Computed values

Formula	Space group	Case	Theory	Result
Nb₂CAs MAX phase	P6₃/mmc, no. 194	nitrogen atom occupying a carbon lattice site, 12.5% N doping	r2SCAN meta-GGA	lattice constant a 3.343 Å; unit-cell edge length c 11.86 Å; average bond length at the dopant site (6 nearest neighbors) 2.229 Å; atomic volume change ΔΩ/Ω0 -0.163 %
Fe₂In₂CSe	P4mm, no. 99	antimony atom occupying a selenium lattice site, on 1 of 4 sublattice sites	DFT (PBEsol)	DOS within ~0.4 eV of EF 0.637 states/eV per atom